According to HISS+SOC, a (110) film of Sr2CaMg3 (about 9 Å thick (on the ordered crystal's own axes)) has a DOS near EF (about ±0.2 eV) of 0.756 states/eV per atom.

At the GFN1-xTB (tight binding) level, Ti4PdS8 in C2/m shows a DOS near EF (about ±0.4 eV) of 1.833 states/eV per atom.

At the PET-OMat-S+D3(BJ) (machine-learned potential) level, the point defect Mg(In) (site 3 of 4) in In4Al3As2Sb5 in Cm (substituted fraction x = 1/12) shows an energy of substitution of 0.04 eV.

At the PBEsol level, MgBe2N2(10-11) in P-3m1 (9.1 Å thick film) shows a surface formation energy of 1.24 J/m^2.

According to PBEsol, the (111) face of tantalum dihydride (TaH2) in Fm-3m (5.2 Å thick film) has a surface formation energy of 1.38 J/m^2.

At the PBEsol level, the point defect Au(Fe) in Fe4PtPd in F-43m (with 3.12% gold) shows a DOS near EF (about ±0.4 eV) of 0.856 states/eV per atom, a DOS spin polarization near EF of -10.35 %, a cell spin magnetic moment of 77.99 μB and a largest local spin magnetic moment μ_spin of 2.434 μB.

At the OFR2 level, the point defect Ga(Au)^× in LaAuGa2 in R-3m (32 atoms/cell) shows a DOS near EF (about ±0.4 eV) of 0.449 states/eV per atom.

At the HSE06 level, the point defect Ga(Sb)^× in Ni5Ga2Sb in I4/mmm (32 atoms/cell) shows a DOS near EF (about ±0.4 eV) of 0.347 states/eV per atom.

According to PBEsol, Ti3Au3Zn3AlGa2 in P-1 has a DOS near EF (about ±0.4 eV) of 0.587 states/eV per atom, a Hill-averaged shear modulus GH of 62.11 GPa, a modulus of elasticity (Hill average) of 161.6 GPa, a frequency of the highest optical mode at Γ in the computed cell of 340.0 cm-1, a mixing enthalpy with respect to Pmmm TiAuZnGa and Pmmm TiAuZnAl of 0.182 meV/atom and a Hill-averaged Poisson ratio of 0.301.

At the r²SCAN+D3(BJ) level, Cd5HgO6 in C2/m shows a V/N of 13.3 A^3/atom.

According to r²SCAN-L, Se substituting for Te (site 4 of 4) in NbMo2ReTe8 in Pmm2 (1 in 32) (remark: doubtful: it includes the strain energy of another functional's geometry) has an energy of substitution of -0.54 eV.

At the SG4 level, the point defect V(Au)^× (site 1 of 4) in Au8Cu4Bi in C2/m (26-atom cell, chemical potentials of the pure elements) (remark: doubtful: it includes the strain energy of another functional's geometry) shows an energy of formation of 1.02 eV.

According to r2SCAN, the point defect In(Ti) (site 1 of 6) in Magnéli phase Ti5O9 (substituted fraction x = 1/10) has an energy of substitution of 3.93 eV.

At the vdW-DF2 level, the point defect Ge(Se)^× (next to 2 Ge and 1 Sn) in ordered Sn0.5Ge0.5Se in P2_1/c (32-atom cell, chemical potentials of the pure elements) (remark: doubtful: it includes the strain energy of another functional's geometry) shows an energy of formation of 2.17 eV.

At the HSE12s+SOC level, ScAsTe(100) in P4/nmm (9.7 Å thick film) shows a computed band gap of 0.00 eV.

According to PBEsol, a film with its surfaces parallel to the (110) planes of TiRu2Ni3Al4 (~8 Å thick) has an a-axis length of 4.218 angstrom, a b-axis length of 14.21 angstrom, an average distance from each atom to its closest neighbor of 2.468 angstrom and a z_max − z_min of the atomic positions of 6.606 angstrom.